Simulation summary

Crystal; System; Functional; Remark; ¹¹⁵In NMR quadrupolar coupling parameter C_Q [MHz]; Quadrupolar asymmetry parameter ηQ
amorphous InGaZnO4 with a low mass density of 5.24 g cm⁻³; In atom (bonded to 4 O at 2.03 to 2.13 Å), quenched sample no. 2, free of defects; r²SCAN; "such values missed their lab check, which had only other elements; a learned potential made the glass"; 221; 0.71